Q: What does r2SCAN+rVV10 give for Au(100) slab, initially bare, with Cl surface coverage of 17.8 atoms per square nanometre (A = 1.34 nm² per surface cell) (remark: a lower structure may exist; a rebuilt layer, which a real surface needn't reach; from a provisional projection)?
A: The average ICOHP between added Cl and its bonded Au neighbors (2 in all, at least one more than 0.6 Å above it) is -1.92 eV and the mean ICOBI per Cl–Au bond for added Cl coordinated to 2 Au and lying more than 0.6 Å below at least one of them is 0.29.